Simulation summary

Cl1 F1 Hf2 Mg6 N6 [Fm-3m] was studied in r²SCAN, of the electrons alone, at long wavelengths, where its optical anisotropy Δn equals 0.000 and its RI equals 2.456.